DFT results

PBEsol gives cubic TiReFe4 in #216 a magnetization M of 0.70 μB/atom.
r2SCAN predicts that tetragonal Eu4GeSTe4 in #107 has a V/N of 32.4 Å^3/atom.
r2SCAN gives trigonal Hf10Si6C in #162 a theoretical density of 11.15 g/cm3, a mean nearest-neighbor separation of 2.564 Å, a unit-cell edge length a of 7.833 Å, a unit-cell edge length c of 5.511 Å and a first-shell ⟨d⟩ at the Hf site of 2.692 Å.
r2SCAN predicts that Pt2NiCoAl6 in P3m1 has a V/N of 14.8 Å^3/atom.
PET-OMat-S (machine-learned potential) predicts that monoclinic BaCaMn4Sb4 in #6 (remark: doubtful: it relaxed to a cell whose proportions differ from the given one's by over 8%) has an E_form of -0.26 eV per atom.
PET-OMat-S (machine-learned potential) predicts that rhombohedral Ga4Al3P6As in #160 has an arithmetic mean of the Voigt and Reuss shear moduli of 47.01 GPa, a modulus of elasticity (Hill average) of 116.8 GPa, an elastic stiffness constant C11 of 146.5 GPa, an elastic stiffness constant C12 of 44.32 GPa, an elastic stiffness constant C13 of 35.63 GPa and an elastic stiffness constant C33 of 156.2 GPa.
PBEsol gives orthorhombic BeSiN2 (-1.5% isotropic strain within the (010) plane) a hole eff. mass (directional harmonic avg.) of 0.757 m_0, an E_strained − E_unstrained of 6.608 meV atom⁻¹ and an average of the two in-plane principal stresses (tension taken as positive) of -8.373 GPa.
HSE06 gives monoclinic Pb2SnZnS4 in #6 (at 4 gigapascals) a calculated direct gap Eg,dir of 1.945 eV and a hole eff. mass (directional harmonic avg.) of 0.429 m_0.
PBEsol gives beta-NiC2O4 a strong optical absorption onset E_onset at 10 μm⁻¹ of 2.045 eV, a reflectance (589 nm) of 17.55 %, an index of refraction at 589 nm of 2.313, an extinction coefficient κ (λ = 589 nm) of 0.495, an index of refraction at 193 nm of 1.418 and an extinction coefficient κ (λ = 193 nm) of 0.614.
PET-MAD-S 1.6 (machine-learned potential) predicts that TaNbIr10 in C2/m has an E_form of -0.41 eV per atom.
LDA gives orthorhombic Sn6SiGe3 in #44 (at 2 gigapascals) a density of states N(E) averaged over approximately EF ± 0.2 eV of 0.104 states/eV per atom.
HSE06+D3(BJ) predicts that orthorhombic HfO3 in #63 (+1% isotropic strain within the (010) plane) has a calculated electronic band gap of 5.23 eV.
LDA predicts that orthorhombic Ta3O8 in #51 (-0.75% strain applied along the [010] axis) has a density of states N(E) averaged over approximately EF ± 0.4 eV of 0.390 states/eV per atom.
r2SCANh predicts that Cd3Hg3S2Te4 in P3m1 has a calculated electronic band gap of 0.19 eV.
PBEsol gives trigonal TlNiAlF6 in #149 a highest spin moment of any atom of 1.645 μ_B.
HSE06 gives tetragonal VIrGe in #111 (remark: doubtful) a calculated direct gap Eg,dir of 0.702 eV.
PET-OMat-S (machine-learned potential) gives tetragonal Hf4AgIn3 in #139 (+1% isotropic strain within the (100) plane) a V/N of 21.3 Å^3/atom.
PBEsol gives tetragonal Y2AgCd in #123 (+1.2% isotropic strain within the (001) plane) (remark: doubtful) an E_strained − E_unstrained of 1.433 meV atom⁻¹.
LDA+U gives cubic CsKReBr6 in #216 (remark: not the ground state) a highest spin moment of any atom of 1.743 μ_B.
r2SCAN gives orthorhombic Rb2WClI2Br3 in #42 (-0.5% strain applied along the [100] axis) a V/N of 35.0 Å^3/atom.
HLE17 gives orthorhombic YF3 in #59 (remark: doubtful) a hole eff. mass (directional harmonic avg.) of 2.160 m_0.
HSE06 predicts that tetragonal scheelite BiVO4 has a calculated electronic band gap of 3.41 eV.
r2SCAN gives tetragonal SrZrN2 in #122 an effective mass of electrons of 0.56 m_0.
PET-OMat-S (machine-learned potential) gives cubic Nb7Ni in #229 a V/N of 17.4 Å^3/atom.
MACE-MPA-0 (machine-learned potential) gives rhombohedral LuBiC3N6 in #146 a lowest optical-branch frequency at the BZ center (negative for an imaginary mode) of 78.97 cm^-1.
r2SCAN+D3(BJ) gives orthorhombic TiRuSi in #62 (+1% strain applied along the [010] axis) an E_strained − E_unstrained of 0.958 meV atom⁻¹ and a longitudinal stress in uniaxial tension (+) or compression (−) of 1.743 GPa.
r2SCAN+D3(BJ) gives triclinic C20H10N4O2 in #2 (at 2 gigapascals) a unit-cell edge length a of 3.520 Å, a lattice parameter b of 6.398 Å, a unit-cell edge length c of 14.48 Å, a theoretical density of 1.740 g/cm3, a mean nearest-neighbor separation of 1.169 Å and a shortest H–neighbor distance in the first coordination shell of 1.030 Å.
r2SCAN gives cubic CaTiSe3 in #221 a theoretical density of 4.379 g/cm3, a mean nearest-neighbor separation of 2.694 Å, a unit-cell edge length a of 4.976 Å and an average nearest-neighbor distance at the 2-coordinate Se site of 2.488 Å.
PET-MAD-S 1.6 (machine-learned potential) predicts that monoclinic Al4NP2Sb in #6 has a V/N of 19.3 Å^3/atom.
PBEsol gives orthorhombic HfRuGe in #46 a V/N of 15.9 Å^3/atom.
rVV10 predicts that triclinic C6H18N8O6S2 in #2 (-1.2% isotropic strain within the (001) plane) (remark: doubtful) has a hole eff. mass (directional harmonic avg.) of 6.406 m_0.
HSE06 predicts that rhombohedral SrCaSSe in #160 has a V/N of 26.9 Å^3/atom.